Simulation summary

crystal & space group & case & theory & result \\
\hline
As2 Cu2 Ge3 Te2 & #44 & - & r²SCAN+rVV10 & modulus of rigidity 33 GPa; tensile modulus 85 GPa \\
H4 Li1 Pd3 & #139 & (112) face & r2SCAN & workfunction 4.81 eV \\
BaThIr4Ge4 & P4/mmm & - & r2SCAN & B_0 107 GPa \\
Nb2 Ti1 Zn1 & #216 & - & a learned potential, on a structure that the potential relaxed and DFT didn't & volume of the MLFF-optimized structure without DFT optimization 16.71 A^3/atom; energy of formation ΔE_f from a machine-learned interatomic potential at the geometry optimized with that potential rather than DFT 0.024 eV per atom; MLP-predicted formation energy with respect to competing phases for a structure relaxed by the MLP only, without DFT 123 meV per atom \\
K3Co4As4 & I-43m & - & r2SCAN & modulus of rigidity 41 GPa; tensile modulus 96 GPa \\
ScZrNb3C3N2 & R3m & - & r2SCAN & magnetic moment 0.00 Bohr magnetons per atom \\
B2 Co1 Sc1 & #63 & - & r2SCAN & enthalpy of formation -0.64 eV per atom \\
LuOF & F-43m & (110) surface & r2SCAN & E_vac − E_VBM 5.76 eV \\
TlNbWO6 & F-43m & - & r²SCAN+U & magnetic moment 0.00 Bohr magnetons per atom \\
In2 Pb1 & #164 & - & PBEsol & modulus of rigidity 5 GPa; tensile modulus 15 GPa \\
Ge1 O6 Zn4 & #122 & - & HSE06 & volume 12.7 A^3/atom \\
Al1 In1 Sb2 & #122 & temperature: 300 & r²SCAN+rVV10 & LTC in the direction of easiest heat flow at 300 K from the phonon Boltzmann equation at the r2SCAN level 15.07 W/m-K; average LTC at 300 K excluding isotope scattering, from r2SCAN Boltzmann transport calculations 14.67 W/m-K; four-phonon contribution to the total scattering rate of heat-carrying phonons at 300 K (BTE, r2SCAN) 14.4 %; thermal-conductivity-weighted median phonon mean free path at 300 K from r2SCAN BTE calculations 615.3 nm; κ_L along a at 300 K (BTE, r2SCAN) 15.07 W/m-K; component of the lattice thermal conductivity tensor along b at 300 K (DFT-r2SCAN, BTE) 15.07 W/m-K \\